First-principles data

According to RPBE on rescaled r2SCAN geometries, cleavage along a (111) plane decorated with H interstitials in cubic platinum (space group Fm-3m, No. 225) (3.72 H atoms/nm² (1 per 4 primitive surface cells), charge-neutral supercell, cleaved between atomic layers 2.27 Å apart) has a change in relaxed work of separation per H atom (bulk-to-surface segregation energy, negative if embrittling) of -1.03 eV and a change in relaxed work of separation ΔW_sep/W_sep,0 relative to the pure crystal of -23.2 %.

At the r2SCAN level, cleavage through a sheet of interstitial H in the (10-10) plane of AlN (space group P63mc) (wurtzite structure, 3.24 H per nm² or 1 per 2 primitive cells of the plane, neutral cell, cut between atomic planes 1.79 Å apart, with Al and N outermost on both sides) (remark: not checked against measurements; may depend on the slab's thickness) shows a change in relaxed work of separation per H atom (bulk-to-surface segregation energy, negative if embrittling) of -3.18 eV, a change in relaxed work of separation ΔW_sep/W_sep,0 relative to the pure crystal of -34.1 % and a relaxed cleavage energy (sum over both faces) of 3.19 J/m2.

According to RPBE on rescaled r2SCAN geometries, cleavage along a (111) plane decorated with H interstitials in cubic copper (space group Fm-3m, No. 225) (6.03 H atoms/nm² (1 per 3 primitive surface cells), charge-neutral supercell, cleaved between atomic layers 2.06 Å apart) has a change in relaxed work of separation per H atom (bulk-to-surface segregation energy, negative if embrittling) of -0.63 eV and a change in relaxed work of separation ΔW_sep/W_sep,0 relative to the pure crystal of -25.9 %.